Computed values

amorphous Ga2O3, Ga atom (bonded to 4 O; 3.34 Å from the defect) at an O vacancy (charge +2; the missing O was bonded to 3 Ga; nearest metals Ga at 1.7 Å, Ga at 2.0 Å, Ga at 2.8 Å, Ga at 3.3 Å and Ga at 3.3 Å) | r²SCAN (remark: not checked against measurements; a learned potential made the glass; includes a lasting rearrangement of the glass; without the cell's charged background, about 0.2 eV higher per unit of positive charge; with the core hole its sign may differ) | initial-state Ga 1s binding-energy shift (relative to its element's mean in the defect-free film): 0.41 eV | initial-state Ga 1s binding-energy shift (relative to the same atom without the defect): 0.02 eV
amorphous gallium zinc oxide with an atomic Ga:Zn ratio of 5:1, Ga atom (bonded to 5 O; 3.53 Å from the defect) at an O vacancy holding two H (charge +2; as one H on metal and a hydroxyl; the missing O was bonded to 3 Ga; nearest metals Ga at 1.8 Å, Ga at 2.0 Å, Ga at 2.2 Å, Ga at 3.1 Å and Zn at 3.6 Å) | r²SCAN (remark: not checked against measurements; a learned potential made the glass; without the cell's charged background, about 0.2 eV higher per unit of positive charge; with the core hole its sign may differ) | initial-state Ga 1s binding-energy shift (relative to its element's mean in the defect-free film): -0.11 eV | initial-state Ga 1s binding-energy shift (relative to the same atom without the defect): 0.12 eV
amorphous In-Ga-Zn oxide (In:Ga:Zn = 1:4:1), Ga atom (bonded to 4 O; to 5 O without the defect; 2.02 Å from the defect) at an O vacancy (charge 0; the missing O was bonded to 1 In and 2 Ga; nearest metals Ga at 1.3 Å, In at 1.9 Å, Ga at 2.0 Å, Zn at 3.3 Å and Ga at 3.4 Å) | r²SCAN (remark: not checked against measurements; a learned potential made the glass; with the core hole its sign may differ) | initial-state Ga 1s binding-energy shift (relative to its element's mean in the defect-free film): 0.17 eV | initial-state Ga 1s binding-energy shift (relative to the same atom without the defect): 0.69 eV
amorphous Ga-Zn oxide (Ga:Zn = 1:1), Ga atom (bonded to 4 O; 2.39 Å from the defect) at interstitial H (charge +1; as a hydroxyl; nearest metals Ga at 2.4 Å, Ga at 2.5 Å, Ga at 2.6 Å, Zn at 2.9 Å and Zn at 3.1 Å) | r²SCAN (remark: not checked against measurements; a learned potential made the glass; includes a lasting rearrangement of the glass; without the cell's charged background, about 0.2 eV higher per unit of positive charge; with the core hole its sign may differ) | initial-state Ga 1s binding-energy shift (relative to its element's mean in the defect-free film): 0.07 eV | initial-state Ga 1s binding-energy shift (relative to the same atom without the defect): 0.01 eV